{"compound": "Sb2Te3", "space_group": "Pmma", "method": "r2SCAN+rVV10, with faces that a learned potential relaxed and DFT didn't", "formation energy of a 5 nm particle, from slabs that a learned potential relaxed and DFT didn't [eV per atom]": -0.008}
{"compound": "TiTa2AsP6O24", "space_group": "R3", "method": "r2SCANh", "formation energy [eV per atom]": -2.54}
{"compound": "FeGaAl", "space_group": "I4mm", "system": "(001) surface, slab: large", "method": "r2SCAN", "adsorption energy of H by r2SCAN [eV]": -0.45, "adsorption energy of N by r2SCAN [eV]": -1.10, "adsorption energy of H less that of N by r2SCAN [eV]": 0.65}
{"compound": "AgGaP2S6", "space_group": "C2", "method": "HSE06", "calculated band gap [eV]": 2.00}
{"compound": "YBi6Te5", "space_group": "P-3m1", "method": "r2SCAN+D4", "net magnetic moment [μB per atom]": 0.00}
{"compound": "TaNiB2", "space_group": "I41/amd", "method": "r2SCAN", "calculated band gap [eV]": 0.00}
{"compound": "LiBeGaAs2", "space_group": "P-4m2", "system": "(112) surface", "method": "r2SCAN", "surface energy [J/m²]": 0.56}
{"compound": "B2TeO6", "space_group": "P-1", "method": "r2SCAN+D4", "exfoliation energy [meV/Å²]": 18.4, "exfoliation energy without the dispersion term [meV/Å²]": 6}
{"compound": "Be2SnGe2As2Te", "space_group": "P-4m2", "system": "V(Ge)^× center", "method": "r2SCAN+rVV10", "change of the net moment by a vacancy [μB]": 0.00}
{"compound": "Li2SrCaAl6N8", "space_group": "P42/m", "method": "r2SCAN", "volume [Å³ per atom]": 11.3}
{"compound": "ZrCoAl2", "space_group": "Cmcm", "method": "r2SCAN", "density [g/cm³]": 5.45, "energy above competing phases [meV/atom]": 25, "cohesive energy [eV/atom]": 4.94, "states at Fermi level [per eV per atom]": 0.51}
{"compound": "lead metaborate(011) surface", "space_group": "Ama2", "method": "r2SCAN", "surface energy [J/m²]": 0.49}
{"compound": "NaSb4I12Br7Cl24", "space_group": "P1", "method": "rev-vdW-DF2", "density [g/cm³]": 3.59}
{"compound": "Zn4In3GaAs4Te4", "space_group": "Cm", "method": "r2SCAN+rVV10", "volume [Å³ per atom]": 27.4}
{"compound": "Ba5BiI5", "space_group": "C2/m", "method": "HSE06", "calculated band gap [eV]": 0.00}
{"compound": "K17Mg9CdOF35", "space_group": "I4mm", "method": "r2SCAN+rVV10", "bulk modulus [GPa]": 56}
{"compound": "Ag2VO2(AsO4)", "space_group": "P-1", "method": "r2SCAN", "density [g/cm³]": 5.55, "energy above competing phases [meV/atom]": 3, "cohesive energy [eV/atom]": 4.43}
{"compound": "Sr3BeO4", "space_group": "Pnma", "method": "r2SCAN+rVV10", "volume [Å³ per atom]": 14.7}
{"compound": "Tl2TiO5", "space_group": "Pnma", "method": "r2SCAN+rVV10", "formation energy [eV per atom]": -1.74}
{"compound": "Ba2NdFeO6", "space_group": "Fm-3m", "method": "r2SCAN+U", "formation energy [eV per atom]": -2.63}
{"compound": "BaPbIn2Ge8N14", "space_group": "P3", "method": "r2SCAN", "binding energy of a hydrogen-like donor [meV]": 1.6, "orbital radius of a hydrogen-like donor [Å]": 85.5, "static permittivity that screens a point charge": 53.7}
{"compound": "Ac2GaAlO6", "space_group": "Fm-3m", "system": "start: r²SCAN", "method": "G0W0@r2SCAN", "least direct gap by G0W0 from r2SCAN [eV]": 6.10, "excess of the least direct gap over the band gap by G0W0 from r2SCAN [eV]": 0.00}
{"compound": "LuPa3N4", "space_group": "Cmmm", "method": "r2SCAN", "volume [Å³ per atom]": 14.6}
{"compound": "BaCuN", "space_group": "C2/c", "system": "(001) surface", "method": "r2SCAN", "remark": "on the second side of (001), nearest to N", "barrier to splitting adsorbed NH3 in r2SCAN [eV]": 0.27, "transition-state energy for splitting NH3 in r2SCAN [eV]": -0.46}